[GGA-PBEsol] Co₂Pt₂Ni intermetallic (#44), under biaxial strain of -1.5% in the (001) plane: density of states within about 0.2 eV of the Fermi level = 1.124 states/eV per atom, spin polarisation near the Fermi level = -54.70 %, largest spin moment on one atom = 1.779 μB, energy relative to the unstrained cell = 6.376 meV/atom, mean in-plane stress, positive in tension = -5.424 GPa